Compound; Space group; System; Theory; Remark; Result
aminated m-HfO2(001) surface with bridging NH2 and bridging OH coverages of 3.8 and 3.8 nm⁻², respectively; -; "surface Hf atom (bonded to 5 O and N, and to F of the adsorbate; 1.1 Å below the adsorbate-free surface's top heavy atom) beside reacted XeF2 (split into Xe (with no bond to the surface) and 2 × F (on Hf)), coverage 0.95 per nm²"; r2SCAN+rVV10; "the surface is metastable, as it has a lower form; other products may be lower"; "minimum bond distance r_min(Hf–O) 2.00 Å; length of the longest hafnium–oxygen bond 2.35 Å; Hf-N bond distance 2.20 Å; substrate–adsorbate bond distance d(Hf–F) 2.00 Å"
diamond cubic silicon; -; gold–manganese defect pair (Au_Si–Mn_i), charge -1, spin 5/2, about C3v symmetry, nucleus: Si with 4 Si at 2.36 to 2.44 Å and 1 Mn at 2.73 Å, 2.73 Å from the atom with the most spin, mean of 3 alike; DD-PBE0 on HSE06 geometries; "sensitive to the k-mesh; the isotropic part lacks core polarization"; "isotropic HFCC of ²⁹Si -1.73 MHz; ²⁹Si dipolar hyperfine coupling T (A∥ = a_iso + 2T) -1.21 MHz"
Si vacancy with added 2 H near the interface of nitrided SiO2 on 4H-SiC(11-20); -; 2.2 Å into the 4H-SiC from interface 1; HISS; "one site in one model; not checked against measurements"; binding energy against dissociation into 2 free H atoms (positive = bound), with charge -2 conserved 8.81 eV
Ga-Zn-O in the amorphous phase (Ga:Zn at. ratio 1:2); -; "Zn atom (bonded to 4 O; 3.00 Å from the defect) at an O vacancy (charge +2; the missing O was bonded to 1 Ga and 2 Zn; nearest metals Ga at 1.9 Å, Zn at 2.6 Å, Zn at 3.0 Å, Ga at 3.0 Å and Zn at 3.6 Å)"; r2SCAN meta-GGA; "such values missed their lab check; a learned potential made the glass"; "⁶⁷Zn quadrupolar coupling constant C_Q 25.1 MHz; EFG tensor asymmetry 0.39"
fluorinated In2O3(111) surface of the bixbyite phase at a F coverage of 3.4 nm⁻²; -; ligand transfer F* + SnCl4 → Cl* + SnFCl3, which hands Cl to a top In atom (originally bonded to 3 O and 3 F), 1.78 nm² cell; HSE06-D3(BJ)//r2SCAN+rVV10; "r2SCAN+rVV10 missed its lab check on barriers; a higher saddle may lie on the way; the barrier may be largely the molecule's release from another site"; "TS energy relative to separated reactants -0.77 eV; reverse reaction barrier with the products still adsorbed 0.81 eV"
h-BN; P63/mmc; vacancy of B, at the measured lattice, charge 0, spin 1/2, about C2v symmetry, nucleus: B with 3 N at 1.44 to 1.45 Å, 3.72 Å from the atom with the most spin, mean of 2 alike; HSE06 hybrid DFT; may be spin-contaminated; "¹¹B quadrupolar coupling constant C_Q 3.70 MHz; asymmetry parameter of the electric-field-gradient (EFG) tensor 0.03; Voronoi spin population of the atom 0.007 electrons; local s-channel spin population (PAW-sphere projection) 0.002 electrons; local p-channel spin population (PAW-sphere projection) 0.005 electrons"
reaction C2H2* → 2 CH* on Sc/Si-terminated ScSi(010) (axes c < a < b); -; -; rev-vdW-DF2; -; "C–C separation in the transition state of the bond undergoing scission 2.27 Å; magnitude of the imaginary frequency at the transition state in the rigid-slab approximation 377 cm⁻¹; net Bader charge of the adsorbate at the transition state -2.72 e; zero-point energy contribution to the forward activation barrier -0.14 eV"
an O vacancy in amorphous Ga-Zn oxide (Ga:Zn = 1:1); -; 162-atom sample no. 4; DD-PBE0 + transition-state theory with r2SCAN prefactors; "a learned potential made the glass; not checked against measurements; corrected for the glass's own relaxation"; common logarithm of the defect's diffusion coefficient in cm² s⁻¹, charge state +2, 100 °C -26.7
gold; Fm-3m, #225; titanium diffusion by exchange with a vacancy, on Au's site, paired with a vacancy of Au; r2SCAN meta-GGA; -; "titanium Bader net charge in the minimum-energy state 1.63 e; local magnetic moment on Ti in the most stable configuration 0.73 μ_B; relaxation volume in the lowest-energy state -7.8 Å3; minimum Ti-Au distance in the ground state 2.84 Å"
Si diffusion along the coincidence interface of Rh(111) with Si-terminated 3C-SiC(111); -; matched at 4:3 surface cells, rotated by 30°, SiC strained by 0.7% and 0.7%; RPBE; "the same calculation in r2SCAN missed its lab check; an idealized interface"; "activation energy for migration of the Si–vacancy pair on Rh sites along [-101] 0.85 eV; activation energy for migration of the Si–vacancy pair on Rh sites along [1-21] 0.85 eV; Si interstitial(cy) migration barrier along [-101] 1.04 eV; Si interstitial(cy) migration barrier along [1-21] 1.04 eV"
non-crystalline In–Ga–Zn oxide with [In]:[Ga]:[Zn] = 1:4:1; -; O atom (bonded to 1 In and 2 Ga at 1.86 to 2.11 Å), defect-free, quenched sample 7; LAK on r2SCAN geometries; "such values missed their lab check; a learned potential made the glass"; ¹⁷O quadrupolar coupling constant C_Q 5.17 MHz
amorphous In-Zn oxide (In:Zn = 1:2); -; "O atom (bonded to 2 In and 2 Zn; 3.10 Å from the defect) at an O vacancy (charge 0; the missing O was bonded to 2 In and 2 Zn; nearest metals In at 1.7 Å, Zn at 2.1 Å, Zn at 2.4 Å, In at 2.6 Å and Zn at 3.2 Å)"; r2SCAN meta-GGA; "not checked against measurements; a learned potential made the glass; it may ionize in a larger cell; with the core hole its sign may differ"; "O 1s binding energy shift without final-state effects, relative to the O average in the defect-free film -0.18 eV; initial-state O 1s core-level binding energy shift relative to the same atom in the defect-free structure -0.16 eV"
sphalerite (zinc sulfide); -; chlorine incorporated on the sulfur sublattice (Cl_S), in the growth that favours it most, with chemical potentials relative to the elements of -2.07 eV for Cl and -1.97 eV for S; r2SCAN with HSE06 band edges; not checked against measurements; "defect formation energy at the valence band maximum (q = +1) -1.46 eV; defect formation energy at the valence band maximum (q = -1) 5.19 eV; defect formation energy at mid-gap 0.23 eV"
metal–ferroelectric–metal stack (P4mm PbZr0.5Ti0.5O3 (001) film, TiN (001) electrodes, short-circuited); -; 17 cation planes thick, ending in PbO, ordered alloy, rock-salt TiN strained to fit the film, abrupt single-domain model; TASK on r2SCAN+rVV10 geometries; "the same calculation in HSE06 missed its lab check; the electrode is strained by up to 5.5%; sensitive to spin; a band edge is near the Fermi level in r2SCAN+rVV10, so carriers may spill into the film; electrons in the film probably pin an interface's barrier"; "φ_Bn at the interface where P points from the electrode into the film 0.01 eV; electron barrier Φ_e at the interface with positive bound polarization charge 0.81 eV; hole barrier height for polarization directed away from the interface 3.39 eV; hole barrier height for polarization directed toward the interface 2.59 eV"
aluminum; Fm-3m, #225; Si solute; optB86b-vdW on r2SCAN geometries; the same calculation in r2SCAN missed its lab check on differences between solutes; Q_vac (equilibrium, from the most stable site) 0.96 eV
bare Ni(111) surface; -; ordered monolayer of the thiol C11H24OS (R-SH → RS* + ½ H2, R = 11-hydroxyundecyl), 5.5 molecules per nm², 2 per cell; rev-vdW-DF2; "this kind of calculation missed its lab check; such changes were mostly too negative"; coating-induced work function change -2.03 eV